DFT results

- Hf$_{4}$Ru$_{7}$Ge$_{6}$ (Im$\bar{3}$m): r²SCAN+SOC density of states within about 0.4 eV of the Fermi energy 0.466 states/eV per atom